compound; space group; system; functional; remark; result
Ga2Al5As7; Cm; neutral As interstitial, 42-atom cell, from the pure elements; DFT (LDA); doubtful: it includes the strain energy of another functional's geometry; defect formation energy 3.37 eV
V5B2P; I4/mcm, No. 140; neutral antisite phosphorus on the vanadium sublattice (14-fold site), 32-atom cell; HSE12s; -; density of states within about 0.4 eV of the Fermi level 0.329 states/eV per atom
titanium molybdenum nitride (Ti2Mo2N3); I4/mmm, No. 139; (100) slab, 4.2 Å film; DFT-r2SCAN; -; "mean distance to the nearest neighbour 2.068 Å; distance between the film's outermost nuclei 2.415 Å; shortest distance between two atoms 2.046 Å"
BaPbCr2O8; I-4; -; PET-MAD-S 1.6 (machine-learned potential); -; "highest zone-centre vibration of the computed cell 885.6 cm⁻¹; energy of mixing from BaCrO4 and PbCrO4 in the I41/a structure 6.903 meV/atom"
hafnium vanadium germanide (HfVGe); P4/nmm, No. 129; (100) slab, 7.3 Å film; r2SCAN+SOC; -; calculated band gap 0.00 eV
intermetallic Mg3RhCu2 (10-10) surface; P-3m1, No. 164; 11.4 Å film; DFT-r2SCAN; -; work function 3.70 eV
zirconium cobalt phosphide (ZrCo2P2); P-3m1, No. 164; -; SevenNet-l3i5 (machine-learned potential); -; bulk modulus 172 GPa
palladium silver oxide (Pd4AgO8); C2/m, No. 12; -; DFT-r2SCAN; -; volume 13.8 Å³/atom
rubidium lithium tungsten oxide (RbLiWO4); I-4, No. 82; (100) slab, 8.6 Å film; DFT-HSE06; -; calculated band gap 5.77 eV
ferroelectric LiNbO3; R3c, No. 161; neutral antisite lithium on the niobium sublattice, 40-atom cell, from the pure elements; DFT-PBEsol; -; defect formation energy 12.47 eV
lithium iron lead oxide (LiFePb2O6); R3, No. 146; neutral vacancy on the oxygen sublattice (next to 1 Fe and 1 Li), 40-atom cell, from the pure elements; DFT-HSE06; doubtful: it includes the strain energy of another functional's geometry; defect formation energy 0.37 eV
beryllium zinc mercury telluride (BeZn2Hg2Te5); Pm, No. 6; -; DFT-r2SCAN; -; mean electron mass 0.08 m_e